Simulation summary

| Formula | Space group | System | Functional | Ionisation energy [eV] | expt. |
|---|---|---|---|---|---|
| wurtzite MgTe | - | (11-20) facet, 11.5 Å thick layer | DFT-r2SCAN | 6.14 | - |
| CdHg4Se4Te | Imm2 | (010) surface, 9.0 Å film | DFT-r2SCAN | 5.47 | - |
| titanium selenide TiSe2 | - | sheet | DFT-PBEsol | 6.21 | - |
| trigonal S3TeZn4 | #156 | (11-20) facet, 9.8 Å thick layer | RPBE | 5.20 | - |
| aluminum arsenide AlAs | - | (110) facet, 12.2 Å thick layer | DFT-r2SCAN | 5.63 | AlAs (F-43m): ionisation energy = 6 eV |
| antifluorite GeMg2 | - | (111) facet, 18.4 Å thick layer | PW91 | 3.26 | - |
| trigonal Mg3SSe2 | #156 | (11-20) facet, 6.2 Å thick layer | DFT (LDA) | 6.09 | - |
| hexagonal BP | #194 | sheet, 2L | SCAN | 5.38 | - |
| beta-N4Si3 | #176 | (0001) facet, 4.4 Å thick layer | DFT-PBE | 5.84 | - |
| tetragonal potassium indium telluride KInTe2 | #140 | (101) facet, 11.3 Å thick layer | DFT (LDA) | 5.01 | - |
| trigonal AsGa2Sb | #156 | (11-20) facet, 6.3 Å thick layer | r2SCAN+D3(BJ)-ATM | 5.24 | - |
| vacancy-ordered double perovskite Br6Cs2Sn | - | (111) facet, 12.5 Å thick layer | HSE06@PBE | 7.08 | - |